Pt2Au19Cu14 (R-3), far pair / r2SCAN+SOC / DOS within ~0.4 eV of EF: 0.309 states/eV per atom
Sr₂MgGa₃Al₄ (C222), Ca_Sr, 1 in 6 / DFT-r2SCAN / substitution energy: 0.2 eV
La₄SbP₂Se (P2/m), C_P (site 1 of 2), 1 in 8 / DFT (LDA) (remark: doubtful: it includes the strain energy of another functional's geometry) / substitution energy: 4.3 eV
Hf₄IrAs (P4/mcc) / MS-PBEl / DOS within ~0.4 eV of EF: 0.821 states/eV per atom
TiTa2Si2 (P4/mbm), (100) surface, 9.9 Å film / DFT-PBEsol / specific surface energy: 3.1 J m-2
C₆NH₆Br₃ (P2₁/m) / r2SCAN+D3(BJ) / ΔEf: -0.2 eV atom⁻¹
MoSi2-type Ti2Pd (I4/mmm), Zr substituting for Ti, 1 in 18 / r2SCAN+rVV10 / substitution energy: 0.2 eV
6R-TaS2 (R3m), Ca substituting for Ta (site 2 of 2), 1 in 8 / DFT-HSE06 (remark: doubtful: it includes the strain energy of another functional's geometry) / substitution energy: 1.5 eV
Ti₅WRu₆, (001) surface slab, about 13 Å thick ({110} on the underlying cubic axes) / DFT-PBEsol / cell length a: 4.313 Å / unit cell dimension b: 6.108 Å / ⟨dNN⟩: 2.590 Å / distance between the outermost atomic planes: 11.00 Å
Ni₂Nb₄S₈Te₃Se (P1) / DFT-r2SCAN (remark: doubtful: it includes the strain energy of another functional's geometry) / energy relative to the composition-weighted average of NiNb₂S₄Se₂ and NiNb₂S₄Te₂ in their C2/m forms: -0.178 meV atom⁻¹
WMoSeTe₃ (Pmn2₁), ultrathin sheet, 1 layer / DFT (LDA) (remark: doubtful) / conduction band minimum below the vacuum level: 4.2 eV
Ce₂In (P6₃/mmc), (112̄0) surface plane, 5.4 Å film / DFT-r2SCAN (remark: doubtful) / total magnetic moment per atom: 0.6 μ_B/atom